First-principles data

Calculations on a neutral Cd vacancy (site 1 of 4) in Cd2HgS3 (space group P3m1) (36-atom cell, from the pure elements) with PBE+D3 (remark: doubtful: it includes the strain energy of another functional's geometry) yield a defect formation energy of 3.81 eV.